DFT results

* methylated amorphous SiO2 (a model of SiOCH), with 2.8 Si-CH3 and 1.4 OH per nm², methanethiol adsorbed, 1.45 nm² cell: HSE06-D3(BJ)//r²SCAN+rVV10 (remark: not checked against measurements; one patch of a glass that a learned potential made; the slab may have a lower form) molecular adsorption energy (negative if bound) -0.63 eV
* free-standing (100) slab of polar orthorhombic (Pca21) HfO2 with 8 cation layers, polar axis c, with 2 × (O replaced by 2 F) on each face per 25 Å² cell: HSE06 on r²SCAN+rVV10 geometries (remark: not checked against measurements; the k-mesh can miss a band edge) electron affinity (from the bulk band edge, mean of both faces) 4.19 eV
* InGaZnO4 (P2/m), Al on Ga's site next to interstitial F, with its cations ordered, in its lowest form at each charge: HSEsol (remark: the supercell may bias an open shell's anisotropy; not checked against measurements) slope of the formation energy with tensile biaxial strain in the (001) plane (charge 0) -200 meV/%, slope of the formation energy with tensile strain under uniaxial stress along [100] (charge 0) -55 meV/%
* Ru(0001)-(2×2) with 0.25 ML of O in hcp sites, Zn atom (in C2H5Zn; bonded to C, and to 3 Ru of the surface) of the adsorbed product of the step ZnEt2 → ZnEt* + Et*, coverage 0.99 per nm²: PBEsol ΔSCF on r²SCAN+rVV10 geometries (remark: its lab check passed, but had no case like this; its calibration, in a metal, may not carry over; the product may have lower forms) core-level Zn 2p3/2 binding energy (from the Fermi level, calibrated to one measured line) 1021.06 eV
* the aqueous cleavage of the Si-Ge bond of SiH2(GeH3)-GeH3 (a cluster model of SiGe) by H3PO4, 3 further explicit waters, etchant at 1 mol/L, an alternative to the lowest path found, direct path with no adduct: ωB97M-V/C-PCM//B3LYP-D4 (remark: this method missed its lab check; ωB97M-V's barriers for Ge and SiGe are far above those from measured etch rates) Gibbs energy barrier at 25 °C (largest rise from the reactants or any minimum reached first) 122.4 kJ/mol
* 2×1-reconstructed Si(100) with both atoms of each dimer terminated by one H apiece, reaction Si-H* + Si3H8 → Si-SiH2(SiH3)* + SiH4, 1.18 nm² cell, gas at 10 Pa: transition-state theory on rev-vdW-DF2//r²SCAN+rVV10 (remark: this method missed its lab check on sticking probabilities; with estimated vibrations) log10 of the net rate per site in s⁻¹, ignoring competing reactions (150 °C) -21.6, log10 of the net rate per site in s⁻¹, ignoring competing reactions (250 °C) -17.7, log10 of the net rate per site in s⁻¹, ignoring competing reactions (350 °C) -15.0, log10 of the net rate per site in s⁻¹, ignoring competing reactions (450 °C) -13.0
* HfCp(NMe2)3 adsorbed on a free monolayer of WSe2, coverage 0.66 per nm², intact: r²SCAN+rVV10 deformation energy of the surface 0.00 eV, deformation energy of the adsorbate 0.05 eV, interaction energy of the deformed adsorbate and surface -0.79 eV, nonlocal dispersion term of the adsorption energy -0.64 eV
* C (Fd-3m), point defect Sn(C), neutral, 1e20 defects/cm³: HSE06 (partly with r²SCAN force constants) + T-matrix and Boltzmann transport (remark: the same calculation in r2SCAN missed its lab check; from a small supercell, whose images affect the defect strongly) mean phonon-defect scattering rate from the force-constant change alone (4 THz) 0.20 ns⁻¹, mean phonon-defect scattering rate from the force-constant change alone (6 THz) 1.1 ns⁻¹, mean phonon-defect scattering rate from the force-constant change alone (8 THz) 3.8 ns⁻¹, mean phonon-defect scattering rate from the force-constant change alone (12 THz) 33 ns⁻¹, mean phonon-defect scattering rate from the force-constant change alone (16 THz) 180 ns⁻¹, mean phonon-defect scattering rate from the force-constant change alone (24 THz) 100 ns⁻¹
* amorphous In-Zn-O with In:Zn = 1:1, In atom (bonded to 5 O; 2.74 Å from the defect) at an O vacancy holding two H (charge 0; as two H on metals; the missing O was bonded to 3 In and 1 Zn; nearest metals Zn at 1.9 Å, In at 2.1 Å, In at 2.2 Å, In at 2.7 Å and Zn at 3.2 Å): LAK on r²SCAN geometries (remark: such values missed their lab check, which had only other elements; a learned potential made the glass) quadrupole coupling C_Q of ¹¹⁵In -308 MHz
* 4H-SiC (P63mc), interstitial H next to interstitial N, net spin 1 μB at charge +1 and 0 μB at charge 0: HISS (remark: such values missed their lab check) vertical emission energy if radiative (electron capture at charge +1) 2.30 eV, vertical photoionization energy (electron release from charge 0) 3.43 eV, vertical emission energy if radiative (hole capture at charge 0) 0.25 eV, vertical photoionization energy (hole release from charge +1) 1.38 eV
* bare W(110) slab, Cl atom (bonded to Si, and to W of the surface) of intact adsorbed SiMe3Cl, coverage 0.88 per nm²: PBEsol ΔSCF on r²SCAN+rVV10 geometries (remark: its lab check passed, but had no case like this; at best metastable, as a reacted form is lower) core-level Cl 2p3/2 binding energy (from the Fermi level, calibrated to one measured line) 199.90 eV
* GaN (wurtzite), B content 20.8% of cation sites, stress-free, one quasi-random Ga38B10N48 cell, single domain: r²SCAN+rVV10 (remark: this method missed its lab check) piezoelectric constant d31 -0.9 pm/V, piezoelectric constant d15 -2.2 pm/V
* 2H-MoS2 (P63/mmc) with As on 2.08% of the S sites (7.7×10²⁰ cm⁻³), bulk layered crystal, periodic array of neutral dopants, at the undoped r2SCAN+rVV10 lattice, no spin-orbit coupling: TASK on r²SCAN+rVV10 geometries (remark: not checked against measurements) dopant scattering potential for holes (rms matrix element times cell volume, between states 0.66 Å⁻¹ apart and 0.62 eV from the band edge) 46 eV Å³
* 2H-MoSe2 (P63/mmc) with V on 12.5% of the Mo sites (2.0×10²¹ cm⁻³), bulk layered crystal, periodic array of neutral dopants, at the undoped r2SCAN+rVV10 lattice, no spin-orbit coupling: LAK on r²SCAN+rVV10 geometries (remark: not checked against measurements) shift on doping of the lowest level into which the valence band edge splits (minority spin) -0.578 eV, spectral weight of the lowest level into which the valence band edge splits (minority spin) 15 %, shift on doping of the second-lowest level into which the valence band edge splits (minority spin) 0.310 eV, spectral weight of the second-lowest level into which the valence band edge splits (minority spin) 84 %
* isolated neutral N–Cd atom pair, lowest electronic state found, head-on collision, by centre-of-mass energy: scalar-relativistic Hartree-Fock (remark: not checked against measurements) distance of closest approach (at 1000 eV) 0.4409 Å, distance of closest approach (at 3000 eV) 0.2835 Å
* gaseous SbHF, name: fluorohydridoantimony: binary-encounter-Bethe (BEB) theory on Hartree-Fock orbitals with an ωB97M-V threshold (remark: not checked against measurements) peak total electron-impact ionization cross section 5.52 Å², electron energy at the peak of the ionization cross section 68 eV
* dissociative electron ionisation of an isolated CHF2CHF molecule into CHF2CF⁺, atomic hydrogen and 2 outgoing electrons, parent molecule: 1,2,2-trifluoroethyl radical: ωB97M-V//ωB97X-D3(BJ) (remark: not checked against measurements) thermochemical threshold energy at 0 K 14.01 eV
* ScSi (Cmcm), (021) surface, outer planes as cut: Sc/Si/Si/Sc at depths of 0.0/1.1/1.6/2.8 Å, axes: 4.0 × 9.9 × 3.7 Å: RPBE//rev-vdW-DF2 (remark: not checked against measurements) work function 2.27 eV
* thermal Ir ALD (precursor: Ir(C2H4)2(acac), reactant: Zn(C2H5)2, substrate: Ir(111)), doses: 10 Pa for 2 s then 100 Pa for 10 s, with 5 s purges, acac: acetylacetonate: a mean-field microkinetic model on r²SCAN+rVV10//rev-vdW-DF2 (worse than guessing on published processes) (remark: this model missed its lab check; the model has no sink for the precursor's carbon, so any that stays limits growth; unlimited, CVD-like growth from an endless supply of gas, off the film's composition, with solid C favoured; the co-reactant alone keeps depositing its own metal; the outcome rests on a by-product's vapour pressure, which is very unsure) net Ir growth per cycle (400 °C) 0.45 atoms/nm²
* polar orthorhombic (Pca21) HfO2 with In on 12.5% of the cation sites and compensating vacancies on 3.12% of the O sites, stress-free, one quasi-random Hf28In4O62 cell: GGA-PBEsol mean static permittivity (at fixed strain) 22.1, static permittivity along the long axis a (at fixed strain) 19.8, static permittivity along b (at fixed strain) 22.6, static permittivity along the polar axis c (at fixed strain) 23.8
* gaseous Ir(CO)4: ωB97M-V//PBE0-D3(BJ) ground-state spin multiplicity 2
* first transition state in the aqueous cleavage of the Si-O bond of Si(OPO(OH)2)(OSiH3)2-OSiH3 (a cluster model of SiO2) by OH⁻, 3 further explicit waters, etchant at 1 mol/L, associative path; at this point: Si-O forms and H transfer: ωB97M-V/SMD//B3LYP-D4 Si-O Wiberg bond order (bond to the leaving group) 0.55, intrinsic atomic orbital charge on the central Si 1.86 e, intrinsic atomic orbital charge on the leaving O -1.00 e, Si-O Wiberg bond order (forming bond) 0.46
* wurtzite Al0.75Sc0.25N with Ga on 16.7% of the cation sites, (0001) film at +3% biaxial strain, one quasi-random Al28Sc12Ga8N48 cell, uniform polarization reversal through the layered hexagonal structure: r²SCAN+rVV10 spontaneous polarization (half the charge switched along c) 100.9 μC/cm², mean travel of the anions relative to the cations 0.947 Å, effective charge of an anion over its travel -3.11 e
* a free-standing (110) film of 16 cation layers cut from monoclinic (P21/c) ZrO2, bare: PBEsol on r²SCAN+rVV10 geometries (remark: not checked against measurements) surface energy (mean of both faces) 1.37 J/m2, energy relative to the bulk monoclinic (P21/c) phase 206.5 meV per cation, magnitude of the difference between its faces' vacuum levels 0.00 eV
* aqueous Zr–N bond cleavage by HF and H3O⁺ in the Zr(OH)3-NHZr(OH)3 cluster model of an oxidized zirconium nitride surface, 3 further explicit waters, etchant at 1 mol/L, its parts already together, a path on which the metal first binds the new group: PBE0-D3(BJ)/SMD//B3LYP-D4 (remark: this method missed its lab check; the change with temperature is unreliable; rough, as its top isn't a saddle; the metal has fewer neighbors than in many solids, so may react far more easily than its film; the metal may hold too few waters; ωB97M-V's barriers on metals are below measured ones; forms with a further bridge, which can be much lower, were left out) log10 of the Eyring rate per bond in s⁻¹ (80 °C, 1 mol/L of preassociated etchant) 5.2
* free-electron attachment to vapor-phase COCl2 releasing one chlorine atom and leaving ClCO⁻ as a loosely bound adduct of its fragments: ωB97M-V//ωB97X-D3(BJ) (remark: not checked against measurements) thermochemical threshold energy at 0 K -0.15 eV
* pristine TiN(100), C atom (bonded to 3 H and Al, and to Ti of the surface; one of 2 alike) of intact adsorbed AlMe3, coverage 0.86 per nm²: PBEsol ΔSCF on r²SCAN+rVV10 geometries (remark: not checked against measurements; the hole is probably overscreened in this small cell) core-level C 1s binding-energy shift (relative to C bonded to 3 H and Al in gaseous AlMe3, after adding the adsorbate-free surface's work function) -2.26 eV
* am-Ga2O3, O atom (bonded to 3 Ga; 2.58 Å from the defect) at interstitial H (charge -1; as H on metal; nearest metals Ga at 1.7 Å, Ga at 1.8 Å, Ga at 2.6 Å, Ga at 3.2 Å and Ga at 3.4 Å): r²SCAN (remark: not checked against measurements; a learned potential made the glass; usually not the lowest form at this charge; without the cell's charged background, about 0.2 eV higher per unit of positive charge; with the core hole its sign may differ) initial-state O 1s binding-energy shift (relative to its element's mean in the defect-free film) -0.48 eV, initial-state O 1s binding-energy shift (relative to the same atom without the defect) -0.05 eV
* single Co adatom on suspended graphene with one C vacancy, biaxially stretched by 4%, where it lands, in a periodic sheet of 71 atoms: r²SCAN+rVV10 work function (on the atom's side) 4.43 eV
* dissociative electron attachment to gas-phase PH2(SiH3) yielding H⁻ and PH(SiH3): PBE0-D3(BJ)//ωB97X-D3(BJ) (remark: not checked against measurements) thermochemical threshold energy at 0 K 2.75 eV
* CH3CH2CH2CH2 adsorbed on the Si-terminated CoSi2(111) surface: r²SCAN+rVV10//rev-vdW-DF2 (remark: the same calculation in rev-vdW-DF2 missed its lab check) formation energy (against CH4(g) and H2(g)) 2.07 eV
* splitting of chemisorbed Si3H8 into adsorbed SiH3SiHSiH3 and a hydrogen adatom on Si-terminated TaSi2(10-12): rev-vdW-DF2 (remark: the barrier may be too low, as DFT didn't follow the whole path; it probably has a faster way to split) Si-H distance in the transition state (breaking bond) 1.91 Å, magnitude of the transition state's imaginary frequency (rigid slab) 572 cm-1, net Bader charge on the adsorbate in the transition state -0.53 e, zero-point correction to the forward barrier -0.08 eV